compound; space group; functional; remark; net magnetic moment [μB/atom]
Sn4P3H; R-3m; r2SCAN+rVV10; -; 0.00
CdAs2; P43212; r2SCAN+rVV10; -; 0.00
AcZrNbO6; P312; PBE0; -; 0.00
LuCuZn2Te4; R3m; r2SCAN+rVV10; -; 0.00
CaEuB12O8N8; C2; hybrid DFT (HSE06); the magnetic order is undecided; 0.23
HgIn4S6; C2/m; r2SCAN+rVV10; -; 0.00
Na2PtTe2; Immm; HSE06+D3; -; 0.00
Ba2WO5; Pnma; DFT (r2SCAN); -; 0.00
Li2Ca3Ge2Te4Se2; R-3m; r2SCAN+rVV10; -; 0.00
Sb4Te2Se; P-3m1; r2SCAN+rVV10; -; 0.00
LaMg3Sb5Se6S6; Cm; r2SCANh; -; 0.00
Li5Cu12Al12; I-43m; DFT (r2SCAN); -; 0.00
YMnCo4; P6_3mc; DFT (r2SCAN); -; 1.72
InPaO4; P4/mmm; hybrid DFT (HSE06); -; 0.00
Cu4S5; I-42m; r2SCAN+rVV10; -; 0.00
NaIn5Te8; I-4m2; r2SCAN+rVV10; -; 0.00
Ga2GeTe; Pmc2_1; r2SCAN+rVV10; -; 0.00
FeAlTiO5; Cmc21; r2SCAN+U; -; 0.00
Ti4TaN3; R-3m; DFT (r2SCAN); -; 0.00
Li2CeP2; P-3m1; r2SCAN+rVV10; -; 0.00
Zr2OsPtSb2; P-4m2; DFT (r2SCAN); -; 0.00
DyCu2Ge2; I4/mmm; DFT (r2SCAN); 4f moments left out; 0.00
Sc2Ta2C3N; R-3m; DFT (r2SCAN); -; 0.00
ScSiO2N; P6_3cm; DFT (r2SCAN); -; 0.00
Zn10Ge4Si5P16Te4; I-4; r2SCANh; -; 0.00
Te8S; C2; hybrid DFT (HSE06); -; 0.00
VWReB6; R-3m; r2SCAN+rVV10; -; 0.00
Ca2Tm5S8; I4/mmm; DFT (r2SCAN); 4f moments left out; 0.00
FePd2Be15; P3m1; DFT (PBEsol); -; 0.04
Li2In2TeS3; C2; r2SCAN+rVV10; -; 0.00
Cs2RbAg; P2_1/m; DFT (r2SCAN); -; 0.00
PbSc2Te4; Pnma; hybrid DFT (HSE06); -; 0.00